DFT results

hexagonal La₂O₃ [P3̄m1], iron substitutional on lanthanum (FeLa), charge +2, spin 7/2, about Cs symmetry, nucleus: La with 7 O at 2.33 to 2.71 Å, 5.87 Å from the atom with the most spin, mean of 2 alike; hybrid DFT (HSE06) (remark: hardly checked against measurements for such a metal; the isotropic part lacks core polarization); principal ¹³⁹La hyperfine coupling of smallest magnitude: -2.28 MHz; intermediate-magnitude principal value of the ¹³⁹La hyperfine tensor: -2.30 MHz; ¹³⁹La A-tensor principal component (largest in magnitude): 8.72 MHz